Calculated properties

According to CCSD(T)//ωB97X-D3(BJ), the Cl-loss channel forming TaCl3(OH)⁻ in DEA to gaseous TaCl4(OH) (remark: not checked against measurements) has a minimum energy thermochemically required for the reaction at 0 K of 2.08 eV.

According to r2SCAN-D4//ωB97X-D3(BJ), the reaction AsCl2(NiPr2)(g) + e⁻ → AsCl2⁺(g) + NiPr2(g) + 2e⁻ (remark: not checked against measurements) has a minimum energy thermochemically required for the reaction at 0 K of 10.95 eV.

At the CCSD(T)//ωB97X-D3(BJ) level, the gas-phase dissociative electron attachment e⁻ + TaCl4(SMe) → TaCl4⁻ + SMe (remark: not checked against measurements; a ground state's spin is unsure) shows a minimum energy thermochemically required for the reaction at 0 K of 0.97 eV.

According to r2SCAN-D4//ωB97X-D3(BJ), the gas-phase ion-pair formation e⁻ + TaCl4(NMe2) → TaCl4⁻ + NMe2⁺ (rearranged) + e⁻ (remark: not checked against measurements; a ground state's spin is unsure) has a minimum energy thermochemically required for the reaction at 0 K of 7.43 eV.

At the CCSD(T)//ωB97X-D3(BJ) level, the gas-phase ion-pair dissociation e⁻ + MoO2Cl2(OH2) → MoO2Cl(OH2)⁺ + Cl⁻ + e⁻ (remark: not checked against measurements; some of this molecule's thresholds have a large triples correction) shows a minimum energy thermochemically required for the reaction at 0 K of 7.78 eV.

At the CCSD(T)//ωB97X-D3(BJ) level, the gas-phase ion-pair formation e⁻ + MoCl2(PMe3) → MoCl2⁻ + PMe3⁺ + e⁻ (remark: not checked against measurements) shows a minimum energy thermochemically required for the reaction at 0 K of 7.20 eV.

According to r2SCAN-D4//ωB97X-D3(BJ), the gas-phase ion-pair formation e⁻ + MgPhCl → MgPh⁺ + Cl⁻ + e⁻ (remark: not checked against measurements) has a minimum energy thermochemically required for the reaction at 0 K of 7.88 eV.

According to B2GP-PLYP-D3(BJ)//ωB97X-D3(BJ), the gas-phase dissociative ionization e⁻ + VH(NHMe)3 → VH(NHMe)2⁺ + NHMe + 2 e⁻ (remark: not checked against measurements; spin-contaminated) has a minimum energy thermochemically required for the reaction at 0 K of 10.16 eV.

According to PBE0-D3(BJ)//ωB97X-D3(BJ), fragmentation of the vapor-phase tetrahydrofuran complex LaCl3(C4H8O) on electron capture into Cl⁻ and LaCl2(C4H8O) (thf: tetrahydrofuran) (remark: not checked against measurements) has a minimum energy thermochemically required for the reaction at 0 K of 2.01 eV.

According to B2GP-PLYP-D3(BJ)//ωB97X-D3(BJ), the gas-phase dissociative electron attachment e⁻ + VH(OEt)3 → VH(OEt)2⁻ + OEt (remark: not checked against measurements; a structure keeps a stray imaginary mode) has a minimum energy thermochemically required for the reaction at 0 K of 2.91 eV.

At the CCSD(T)//ωB97X-D3(BJ) level, I⁻ production by DEA to gas-phase FeI(CO)3 with Fe(CO)3 as the neutral fragment (remark: not checked against measurements; some of this molecule's thresholds have a large triples correction; a ground state's spin is unsure; spin-contaminated) shows a minimum energy thermochemically required for the reaction at 0 K of -0.39 eV.

At the B2GP-PLYP-D3(BJ)//ωB97X-D3(BJ) level, the gas-phase dissociative ionization e⁻ + Hf(OMe)4(OMe2) → Hf(OMe)3(OMe2)⁺ + OCH3 + 2 e⁻ (remark: not checked against measurements) shows a minimum energy thermochemically required for the reaction at 0 K of 9.16 eV.

At the CCSD(T)//ωB97X-D3(BJ) level, the Br-loss channel forming TaCl2Br2⁻ in DEA to gaseous TaCl2Br3 (remark: not checked against measurements) shows a minimum energy thermochemically required for the reaction at 0 K of 0.87 eV.

According to CCSD(T)//ωB97X-D3(BJ), the gas-phase dissociative ionization e⁻ + SeH(OSiMe3) → Se(OSiMe3)⁺ + H + 2 e⁻ (remark: not checked against measurements) has a minimum energy thermochemically required for the reaction at 0 K of 11.08 eV.

According to r2SCAN-D4//ωB97X-D3(BJ), the gas-phase dissociative ionization e⁻ + NbCl4(OSiMe3) → NbCl3(OSiMe3) + Cl⁺ + 2 e⁻ (remark: not checked against measurements) has a minimum energy thermochemically required for the reaction at 0 K of 16.46 eV.

At the PBE0-D3(BJ)//ωB97X-D3(BJ) level, the gas-phase dissociative ionization e⁻ + NbPhCl4 → NbCl4 + Ph⁺ + 2 e⁻ (remark: not checked against measurements) shows a minimum energy thermochemically required for the reaction at 0 K of 10.32 eV.

According to PBE0-D3(BJ)//ωB97X-D3(BJ), the gas-phase dissociative ionization e⁻ + Cu(NMe2)2 → Cu(NMe2) + NMe2⁺ (rearranged) + 2 e⁻ (remark: not checked against measurements) has a minimum energy thermochemically required for the reaction at 0 K of 8.55 eV.

According to CCSD(T)//ωB97X-D3(BJ), the gas-phase dissociative ionization e⁻ + Mg(EtCp)(NH2) → Mg(NH2)⁺ + EtCp + 2 e⁻ (remark: not checked against measurements) has a minimum energy thermochemically required for the reaction at 0 K of 10.66 eV.

According to B2GP-PLYP-D3(BJ)//ωB97X-D3(BJ), the reaction Cr(CO)4(PH3)(g) + e⁻ → Cr(CO)3(PH3)⁺(g) + CO(g) + 2e⁻ (remark: not checked against measurements; a ground state's spin is unsure) has a minimum energy thermochemically required for the reaction at 0 K of 9.21 eV.

According to ωB97M-V//ωB97X-D3(BJ), the gas-phase dissociative electron attachment e⁻ + Co(CO)2(NO)(thf) → Co(CO)2(NO)⁻ + THF (thf: tetrahydrofuran) (remark: not checked against measurements; spin-contaminated) has a minimum energy thermochemically required for the reaction at 0 K of -0.80 eV.

According to CCSD(T)//ωB97X-D3(BJ), the gas-phase dissociative ionization e⁻ + BMe2(OtBu) → BMe(OtBu) + CH3⁺ + 2 e⁻ (remark: not checked against measurements) has a minimum energy thermochemically required for the reaction at 0 K of 14.03 eV.

According to CCSD(T)//ωB97X-D3(BJ), the gas-phase dissociative ionization e⁻ + SbMe2(OiPr) → SbMe(OiPr)⁺ + CH3 + 2 e⁻ (remark: not checked against measurements) has a minimum energy thermochemically required for the reaction at 0 K of 9.52 eV.

At the r2SCAN-D4//ωB97X-D3(BJ) level, the gas-phase ion-pair formation e⁻ + YH(NMe2)2 → Y(NMe2)2⁺ + H⁻ + e⁻ (remark: not checked against measurements) shows a minimum energy thermochemically required for the reaction at 0 K of 7.40 eV.

According to B2GP-PLYP-D3(BJ)//ωB97X-D3(BJ), the gas-phase dissociative ionization e⁻ + MnCp(C2H4)(CO)2 → Mn(C2H4)(CO)2⁺ + Cp + 2 e⁻ (remark: not checked against measurements; the double hybrid and the other functionals disagree) has a minimum energy thermochemically required for the reaction at 0 K of 11.50 eV.

At the PBE0-D3(BJ)//ωB97X-D3(BJ) level, gas-phase DEA of CuF(hfac) releasing the hfac⁻ anion and neutral CuF (hfac: hexafluoroacetylacetonato) (remark: not checked against measurements) shows a minimum energy thermochemically required for the reaction at 0 K of -0.59 eV.

At the ωB97M-V//ωB97X-D3(BJ) level, the gas-phase dissociative ionization e⁻ + BPhCl2 → BPhCl + Cl⁺ + 2 e⁻ (remark: not checked against measurements) shows a minimum energy thermochemically required for the reaction at 0 K of 18.32 eV.

At the PBE0-D3(BJ)//ωB97X-D3(BJ) level, the gas-phase dissociative ionization e⁻ + Co(iPr-amd)2 → Co(iPr-amd)⁺ + iPr-amd + 2 e⁻ (iPr-amd: N,N'-diisopropylacetamidinato) (remark: not checked against measurements) shows a minimum energy thermochemically required for the reaction at 0 K of 9.93 eV.

According to r2SCAN-D4//ωB97X-D3(BJ), the gas-phase dissociative electron attachment e⁻ + TePh2 → TePh⁻ + Ph (remark: not checked against measurements) has a minimum energy thermochemically required for the reaction at 0 K of 0.41 eV.

At the PBE0-D3(BJ)//ωB97X-D3(BJ) level, the gas-phase dissociative electron attachment e⁻ + Sc(NH2)(OiPr)2 → Sc(OiPr)2⁻ + NH2 (remark: not checked against measurements) shows a minimum energy thermochemically required for the reaction at 0 K of 3.51 eV.

At the CCSD(T)//ωB97X-D3(BJ) level, the gas-phase dissociative ionization e⁻ + ScEt2(NH2) → ScEt(NH2) + C2H5⁺ + 2 e⁻ (remark: not checked against measurements) shows a minimum energy thermochemically required for the reaction at 0 K of 11.07 eV.

At the B2GP-PLYP-D3(BJ)//ωB97X-D3(BJ) level, the gas-phase dissociative ionization e⁻ + InMe(NMe2) → InMe + NMe2⁺ (rearranged) + 2 e⁻ (remark: not checked against measurements) shows a minimum energy thermochemically required for the reaction at 0 K of 6.80 eV.

According to PBE0-D3(BJ)//ωB97X-D3(BJ), the gas-phase dissociative electron attachment e⁻ + SbH2(NEt2) → SbH(NEt2)⁻ + H (remark: not checked against measurements) has a minimum energy thermochemically required for the reaction at 0 K of 1.47 eV.